Computed values

GGA-PBEsol run on InGa₄P₂As₃ in R3m finished: transverse sound velocity vt of the polycrystalline aggregate = 2.894 km/s, θD from elastic constants = 338.1 K
GGA-PBEsol run on CsAuCdSe₂ in Cmme finished: transverse sound velocity vt of the polycrystalline aggregate = 1.091 km/s, θD from elastic constants = 117.3 K